dissociation of Al(CH3CH(CH2)CH3)3F* into Al(CH3CH(CH2)CH3)3* and F* on Al/Ir-terminated IrAl(110)
functional: rev-vdW-DF2
remark: this method puts whole depositions too far uphill; a bond is so stretched that an adsorbate may be little more than its pieces
surface reaction energy ΔE, each adsorbate in its own cell: 0.71 eV

diamond-cubic Ge, substitutional Ta (Ta_Ge), net spin 1 μB at charge 0 and 2 μB at charge -1
functional: DD-r2SCAN
remark: such values missed their lab check
Franck–Condon relaxation energy in charge state 0 after a vertical transition from charge state -1: 0.03 eV
dimensionless Huang–Rhys coupling constant S for the defect relaxing in charge state 0 from its charge -1 geometry: 1.9
ħω_eff, charge state q = 0, along the 0/-1 configuration coordinate: 16 meV
Franck–Condon relaxation energy in charge state -1 after a vertical transition from charge state 0: 0.03 eV
dimensionless Huang–Rhys coupling constant S for the defect relaxing in charge state -1 from its charge 0 geometry: 1.9
ħω_eff, charge state q = -1, along the 0/-1 configuration coordinate: 16 meV

the aqueous cleavage of the Ge-O bond of Ge(OH)3-OGe(OH)3 (a cluster model of GeO2) by two HF, 3 further explicit waters, etchant at 1 mol/L, its parts already together, associative path
functional: PBE0-D3(BJ)/SMD//B3LYP-D4
remark: this method missed its lab check
Gibbs free energy barrier at 25 °C (largest rise from the reactants or any preceding minimum): 35.2 kJ/mol
log10 k (Eyring, per bond, k in s⁻¹, 25 °C, 1 M preassociated etchant): 6.6

HfF4(100) with one added HfF4 unit, reaction Hf(C2H5)* + 3 F* → HfF3(C2H5)(g) at the added Hf atom (originally bonded to 6 F), 1.52 nm² cell
functional: r2SCAN+rVV10
remark: not checked against measurements
energy change on desorption of the etch product: 2.07 eV

wurtzite AlN with Mg on 8.33% of the cation sites and Ti on 8.33% of the cation sites, (0001) film at 0% biaxial strain, one quasi-random Al40Mg4Ti4N48 cell
functional: r2SCAN
remark: the same calculation in r2SCAN+rVV10 missed its lab check
square of the thickness-mode electromechanical coupling factor kt: 9.4 %

Ag at the Cu/β-Si3N4 coincidence phase boundary, (111) plane of Cu against (0001) plane of β-Si3N4, one solute atom per 0.50 nm², matched at 9:1 surface cells, rotated by 0°, Si3N4 strained by -0.3% and -0.3%
functional: PBEsol
remark: the same calculation in r2SCAN missed its lab check; an idealized interface, with no sites tried inside the Si3N4; the conductor would break within itself first; the fracture surfaces are metastable
free-surface minus interface segregation energy per solute atom (Rice-Wang, negative = embrittling), with the solute on the Cu fracture surface: -0.46 eV

N DB with three Ga back bonds near the SiO2/GaN interfaces on the polar faces, 1.0 Å into the GaN from interface 2, the N face, (000-1), of GaN against SiO2, total charge 0, reaction: N• + H2 → N-H + H
functional: HSE06
remark: one path at one site in one model; not checked against measurements
ETS − E(DB⁰) − E(H2, gas): 1.19 eV
reaction energy at infinite separation of reactants and products: -0.15 eV

clean TiN(100), reaction Mo(NMe2)4 → Mo(NMe2)3* + NMe2* (Mo(NMe2)4 = tetrakis(dimethylamido)molybdenum), 1.16 nm² cell
functional: r2SCAN+rVV10
remark: a structure isn't fully relaxed; crowded by its periodic images
Mo–N separation at the saddle point for the bond that breaks: 3.57 Å
lower bound on the imaginary frequency along the reaction coordinate at the transition state: 159 1/cm

O* on Mo(110) with 7.1 pre-adsorbed C* per nm², 1.12 nm² cell
functional: rev-vdW-DF2
remark: the surface itself rearranges; the layer rearranges into a lower form than its reference; the layer has a lower arrangement that the search missed; the search may have missed a lower arrangement of the layer; may include a further rebuilding of the surface
shortest adsorbate-to-substrate O–Mo bond distance: 2.01 Å

polar orthorhombic ZrO2 (space group 29) with a cation-site Ge fraction of 6.25%, (001) film at -3% biaxial strain, one quasi-random Zr30Ge2O64 cell
functional: PBEsol
remark: not checked against measurements
mean static relative permittivity at constant strain: 24.8
low-frequency dielectric constant along the growth direction at constant strain: 29.5
mean electronic dielectric constant: 5.49
static dielectric constant along the long a axis at fixed strain: 20.0
static dielectric tensor component ε22 at constant strain: 25.1
static dielectric constant parallel to the polarization axis c at constant strain: 29.5

the aqueous cleavage of the Si-O bond of Si(OH)3-OSiH3 (a cluster model of SiO2) by water, 2 further explicit waters, in pure water, associative path
functional: DLPNO-CCSD(T)/CBS//B3LYP-D4 plus ωB97M-V/SMD solvation
remark: this method missed its lab check
Gibbs free energy of the reactant complex relative to the separated reactants at 25 °C: 15.7 kJ/mol
Gibbs free energy of the first transition state (Si-O bond formation) relative to the separated reactants at 25 °C: 60.9 kJ/mol
Gibbs free energy change for forming the intermediate adduct from the separated reactants at 25 °C: 59.8 kJ/mol
ΔG(TS2, Si–O cleavage + 3 H transfers) vs. separated reactants at 25 °C: 107.0 kJ/mol
ΔGPC relative to isolated reactants (T = 25 °C): 33.2 kJ/mol

ferroelectric orthorhombic HfO2, H dopant on an O site (H_O), on the 4a site with 4 Hf + 3 O neighbours at a mean 2.33 Å
functional: HSE06
remark: this charge state isn't settled
minimum H–Hf interatomic distance in charge state -3: 1.97 Å
off-centre displacement of the H atom at charge -3: 1.51 Å

bare W(110) slab, inhibitor layer of butylsilane (bound by SiH3(nBu) → SiC4H11* + ½ H2), 1.48 nm² cell
functional: optB88-vdW//r2SCAN+rVV10
remark: r2SCAN+rVV10 missed its lab check on layers' densities and losses
reaction energy per molecule for raising the grafting density from 0 to 0.7 nm⁻²: -2.39 eV
reaction energy per molecule for raising the grafting density from 0.7 to 1.3 nm⁻²: -2.54 eV
reaction energy per molecule for raising the grafting density from 1.3 to 2 nm⁻²: -2.51 eV
reaction energy per molecule for raising the grafting density from 2 to 2.7 nm⁻²: -2.43 eV
reaction energy per molecule for raising the grafting density from 2.7 to 3.4 nm⁻²: -2.85 eV
reaction energy per molecule for raising the grafting density from 3.4 to 4 nm⁻²: -3.27 eV

Al2O3 (amorphous, 7.2 surface F per nm²), C atom (bonded to 2 C and N) of intact adsorbed aniline, coverage 0.90 per nm²
functional: r2SCAN on r2SCAN+rVV10 geometries
remark: one small patch, and a learned potential made the glass; the surface is metastable, as it has a lower form; a bond of the surface opens
Bader charge on C in the ground state: 0.12 e
net Bader charge of the core-ionized carbon atom, core-hole charge included: -0.89 e
number of electrons gained by the adsorbate on core-hole formation from Bader analysis, which overestimates the charge transfer: 0.08

a free-standing (100) film of 6 cation layers cut from polar orthorhombic (Pca21) ZrO2, polar axis c, with 1 × (O added as a peroxide) on each face per 26 Å² cell
functional: r2SCAN+rVV10
remark: not checked against measurements; it may have no barrier to the lower form; only metastable
separation of cation layers 1 and 2 (layer 1 outermost, mean of the two faces): 2.641 Å
separation of cation layers 2 and 3 (layer 1 outermost, mean of the two faces): 2.655 Å
separation of cation layers 3 and 4 (layer 1 outermost, mean of the two faces): 2.650 Å

2×1 reconstruction of the clean Si(001) surface, reaction Si2H6(g) → Si2H5* + H* (dissociative adsorption) at the two atoms of one dimer (bare Si and bare Si), 2.36 nm² cell
functional: HSE06-D3(BJ)//r2SCAN+rVV10
remark: not checked against measurements
E_ads of the unreacted molecule (negative = bound): -0.83 eV
E(product) − E(separated reactants): -2.69 eV

the gas-phase reaction SiH3(NSi2H6) + H2O → SiH2(NSi2H6)(OH) + H2, NSi2H6: disilylamido
functional: r2SCAN-D4//PBE0-D3(BJ)
remark: not checked against measurements; the barrier from the reactants' complex may be much higher
one-step activation enthalpy at 298 K relative to the separated reactants: 113.8 kJ/mol

MoO3(OH)- + Cl- + H+ = MoO3Cl- + H2O (aqueous)
functional: ωB97M-V/SMD//B3LYP-D4 with 12 explicit outer waters plus a DLPNO-CCSD(T) correction found without them
remark: not checked against measurements, and ωB97M-V/SMD's mean absolute error on binding constants is 1.8 log units
log_10 K (25 °C): -0.7

amorphous In-Ga-Zn-O (In:Ga:Zn = 1:1:2), Zn atom (neighbours O at 1.92, 2.12 and 2.13 Å; H at 1.72 Å; nearest metal Zn at 2.97 Å; 1.72 Å from the defect) at an O vacancy holding one H (charge -1; as H on metal; the missing O was bonded to 2 In and 2 Zn; nearest metals In at 1.7 Å, Zn at 1.9 Å, Zn at 2.0 Å, Zn at 2.6 Å and Zn at 3.3 Å)
functional: HSE06 ΔSCF on r2SCAN geometries
remark: not checked against measurements; a learned potential made the glass; it may ionize in a larger cell; metals trap two of the electrons, and in HSE06 such forms are almost never as stable as charge +1; includes a lasting rearrangement of the glass; without the cell's charged background, about 0.2 eV higher per unit of positive charge
core-electron binding energy shift ΔCEBE of Zn 2p from the Zn mean in the defect-free film: -0.16 eV

Ba2HfO4 member of the Ruddlesden-Popper homologous series, (001) film at 0% biaxial strain, space group I4/mmm, the ideal Ruddlesden-Popper cell's axes a ≤ b, single domain at 0 K and fixed strain
functional: r2SCAN+rVV10 with PBEsol's Born charges and ε∞
remark: not checked against measurements
ΔD/(ε0 ΔE) normal to the film between E = ±1 MV/cm: 18.1
out-of-plane ΔP at 1 MV/cm: 1.51 μC/cm2
out-of-plane energy storage density at 1 MV/cm: 0.75 J/cm³

beta-Si3N4 (space group P63/m), Y on Si's site, charge -1, atom: N with 2 Si at 1.65 Å and 1 Y at 2.10 Å, 2.1 Å from the defect
functional: HSE06 ΔSCF on r2SCAN geometries
remark: such values missed their lab check
N 1s core-level shift relative to the same site in the perfect crystal: -2.11 eV
N 1s core-level binding energy shift relative to the average over N sites in the perfect crystal: -2.01 eV

AlN(0001) with NH3 adsorbed on a quarter of the first-layer Al atoms and NH2 on all the others, surface N atom (bonded to 3 H and Al; donating 3 H bonds to N; level with the surface's top heavy atom; one of 3 alike)
functional: HSE06 ΔSCF on r2SCAN+rVV10 geometries
remark: its lab check passed, but had no case like this; the slab has an unscreened polarization field; the slab's own field lowers the top's lines by roughly 0.55 eV against the substrate's
N 1s chemical shift referenced to the substrate's own N 1s line: 2.67 eV

underdense amorphous InGaZnO4 of density 5.24 g/cm³, In atom (bonded to 5 O; 2.82 Å from the defect) at interstitial H (charge -1; as H on metal; nearest metals Zn at 1.8 Å, In at 1.9 Å, Zn at 2.7 Å, Ga at 2.7 Å and In at 2.8 Å)
functional: LAK on r2SCAN geometries
remark: such values missed their lab check, which had only other elements; a learned potential made the glass; usually not the lowest form at this charge; includes a lasting rearrangement of the glass
¹¹⁵In nuclear quadrupole coupling constant (C_Q): 289 MHz

isolated system of one neutral carbon atom and one neutral cadmium atom, lowest electronic state found, the interaction energy over the bare nuclei's repulsion
functional: scalar-relativistic r2SCAN
remark: not checked against measurements
Coulomb screening factor for atoms 0.15 Å apart: 0.343
Coulomb screening factor for atoms 0.2 Å apart: 0.269
Coulomb screening factor for atoms 0.25 Å apart: 0.211
Coulomb screening factor for atoms 0.3 Å apart: 0.166
Coulomb screening factor for atoms 0.35 Å apart: 0.132
Coulomb screening factor for atoms 0.4 Å apart: 0.108